| compound | symmetry | case | method | formation energy [eV per atom] | experiment |
|---|---|---|---|---|---|
| Cr3B4 | Immm | no spin | r²SCAN | -0.36 | Cr3B4 (orthorhombic, Immm): formation enthalpy = -281.2 kJ/mol (298 K) |